We ran HISS on the (001) surface of CaAs2 (Pnma) (20.7 Å film) (remark: doubtful: it includes the strain energy of another functional's geometry) and found that its surface energy is 0.73 J/m².
When the (100) facet of Sr4PbS5 (I4/mmm) (8.4 Å slab) is calculated with r²SCAN+rVV10, the surface energy is 0.92 J/m².
We ran HISS on the (001) facet of Sc5S2 (C2/c) (12.4 Å slab) (remark: doubtful: it includes the strain energy of another functional's geometry) and found that its surface energy is 1.32 J/m².
When the (001) facet of Y2AgSe (Cmcm) (4.1 Å slab) is calculated with BLYP (remark: doubtful: it includes the strain energy of another functional's geometry), the surface energy is 0.70 J/m².
We ran LDA on the (001) facet of HfZr2CN2 (I4/mmm) (13.8 Å slab) (remark: doubtful: it includes the strain energy of another functional's geometry) and found that its surface energy is 1.60 J/m².
When the (100) facet of WIr3 (Pmmn) (8.7 Å slab) is calculated with r2SCAN, the surface energy is 2.82 J/m².
When the (0001) surface of Ta3Mo4 (R-3m) (19.5 Å film) is calculated with r²SCAN+SOC (remark: doubtful: it includes the strain energy of another functional's geometry), the surface energy is 3.67 J/m².
We ran r²SCAN+D3(BJ)-ATM+SOC on the (100) facet of Sc2ZrAl5 (I4/mmm) (4.1 Å slab) (remark: doubtful: it includes the strain energy of another functional's geometry) and found that its surface energy is 1.63 J/m².
We ran r2SCAN on the (11-20) facet of Sc2CuGa3 (P3m1) (10.5 Å slab) and found that its surface energy is 1.60 J/m².
We ran PBEsol on the (11-20) facet of strontium nitride hydride (Sr2NH) (R-3m) (13.2 Å slab) and found that its surface energy is 0.95 J/m².
We ran HSE06 on the (11-20) facet of Mg2Pd3Sn2 (R3m) (4.5 Å slab) (remark: doubtful: it includes the strain energy of another functional's geometry) and found that its surface energy is 0.96 J/m².
We ran r2SCAN on the (100) surface of KNa2P (Pmmn) (4.9 Å film) and found that its surface energy is 0.39 J/m².
When the (100) facet of trinickel aluminide (Ni3Al) (Pmmn) (8.1 Å slab) is calculated with EAM (force field), the surface energy is 1.96 J/m².
When the (11-20) surface of Ru5RhPt2 (P3m1) (5.4 Å film) is calculated with r2SCAN, the surface energy is 3.00 J/m².
When the (10-11) facet of AlB2-type chromium diboride (3.9 Å slab) is calculated with TM (remark: doubtful: it includes the strain energy of another functional's geometry), the surface energy is 2.38 J/m².
When the (110) facet of Hf5NbRh4 (P4/mmm) (7.0 Å slab) is calculated with r2SCAN, the surface energy is 1.87 J/m².
We ran mBEEF on the (010) facet of Na2AgCl3 (Immm) (11.1 Å slab) (remark: doubtful: it includes the strain energy of another functional's geometry) and found that its surface energy is 0.19 J/m².
We ran MACE-MPA-0 (machine-learned potential) on the (010) surface of LaN2 (C2/c) (8.2 Å film) and found that its surface energy is 0.84 J/m².
We ran r2SCAN on the (010) facet of Sc3As2S (Immm) (10.7 Å slab) and found that its surface energy is 0.68 J/m².
When the (101) facet of RhPdBi4 (P4/mmm) (15.4 Å slab) is calculated with PET-MAD-S 1.6 (machine-learned potential), the surface energy is 0.51 J/m².
We ran HSE06 on the (100) facet of KLiZnTe2 (I-4m2) (17.3 Å slab) and found that its surface energy is 0.35 J/m².
When the (001) surface of Sc2Mo2C3 (C2/m) (10.3 Å film) is calculated with r2SCAN, the surface energy is 2.06 J/m².
When the (11-20) surface of Co3Zn (R-3m) (5.0 Å film) is calculated with SevenNet-l3i5 (machine-learned potential), the surface energy is 2.13 J/m².
When the (010) surface of Mg2Cu (Fddd) (8.9 Å film) is calculated with optB88-vdW (remark: doubtful: it includes the strain energy of another functional's geometry), the surface energy is 1.17 J/m².